[DFT-r2SCAN] TiVH₄ in P4/mmm: energy width ΔE of the hyperbolic window = 0.00 eV, mean imaginary part of the interband dielectric function from 800 to 2500 nm = 25
[DFT-r2SCAN] NbV₂Mo₃ in P4/mmm: energy width ΔE of the hyperbolic window = 0.00 eV, mean imaginary part of the interband dielectric function from 800 to 2500 nm = 39
[DFT-r2SCAN] Mg₃Au₃Ga₈ in Immm: energy width ΔE of the hyperbolic window = 0.00 eV, mean imaginary part of the interband dielectric function from 800 to 2500 nm = 54
[DFT-r2SCAN] Ni₂CuSn in Pmmn: energy width ΔE of the hyperbolic window = 0.00 eV, mean imaginary part of the interband dielectric function from 800 to 2500 nm = 16
[DFT-r2SCAN] Sc₆CuSe₂ in P6̄2m: energy width ΔE of the hyperbolic window = 0.00 eV, mean imaginary part of the interband dielectric function from 800 to 2500 nm = 27
[DFT-r2SCAN] Cu₃Zn in Pmmn: energy width ΔE of the hyperbolic window = 0.00 eV, mean imaginary part of the interband dielectric function from 800 to 2500 nm = 13
[DFT-r2SCAN] Ti₅AlSb₃ in P6₃/mcm: energy width ΔE of the hyperbolic window = 0.00 eV, mean imaginary part of the interband dielectric function from 800 to 2500 nm = 43
[DFT-r2SCAN] Nb₄C₂BiS in P6̄m2: energy width ΔE of the hyperbolic window = 0.00 eV, mean imaginary part of the interband dielectric function from 800 to 2500 nm = 51
[r²SCAN+rVV10] Sr₂Pd₄InBi₃ in P4̄m2: energy width ΔE of the hyperbolic window = 0.00 eV, mean imaginary part of the interband dielectric function from 800 to 2500 nm = 33
[DFT-r2SCAN] YAg₂Al₅ in Immm: energy width ΔE of the hyperbolic window = 0.00 eV, mean imaginary part of the interband dielectric function from 800 to 2500 nm = 37
[DFT-r2SCAN] Mg₃Pd₂Ga₉ in Immm: energy width ΔE of the hyperbolic window = 0.00 eV, mean imaginary part of the interband dielectric function from 800 to 2500 nm = 45
[DFT-r2SCAN] Nb₆CrRu in I4/mmm: energy width ΔE of the hyperbolic window = 0.00 eV, mean imaginary part of the interband dielectric function from 800 to 2500 nm = 49